First-principles data

| Crystal | Symmetry | Method | Density of states within about 0.2 eV of the Fermi level [states/eV per atom] |
|---|---|---|---|
| TaW6 | R-3m | DFT (LDA) | 0.404 |